TiO₂:Sb,Li (rutile, 3 Sb_Ti + 1 Li_Ti in 16 f.u.), most stable ordering identified (C2), optimized at zero stress, undistorted rutile axes labeled so that a ≤ b; PBEsol on r²SCAN+rVV10 geometries (remark: not checked against measurements; the rutile cell can't hold a distortion that may lower it); average BEC of Li along a 1.30 e; mean lithium dynamical effective charge along the b axis 1.36 e; mean cc component of the Born effective charge tensor of Li 1.29 e; average BEC of O along a -2.69 e; mean oxygen dynamical effective charge along the b axis -2.72 e; mean cc component of the Born effective charge tensor of O -3.20 e